First-principles data

Formula; System; Theory; Remark; Result
α-cristobalite SiO2(101) with 4.9 Si-CH3 per nm²; etch step (*O)3Si(CH3) + HF(g) → (*O)3SiF + CH4(g) (HF replacing CH3), 1.63 nm² cell; RPBE//r2SCAN+rVV10; not checked against measurements; "reactant adsorption energy before reaction (negative means binding) -0.20 eV; overall reaction energy, separated reactants to separated products -1.65 eV; energy of the adsorbed product state with respect to the separated reactants -1.60 eV; ΔE_des of the gaseous product -0.05 eV"
Si(100)-(2×1):F with one F on each dimer atom; "etch step F2(g) → F (on a further Si and a further Si) + F (on its neighbour Si), with the surface's Si-Si parted (the first reaction of F2 near the Si-Si dimer bond of (*Ge)(*Si)(*SiF)SiF; Ge in place of one of the site's Si neighbours), 1.18 nm² cell"; rev-vdW-DF2//r2SCAN+rVV10; not checked against measurements; "reactant adsorption energy before reaction (negative means binding) -0.09 eV; energy change from the separated reactants to the product -6.42 eV"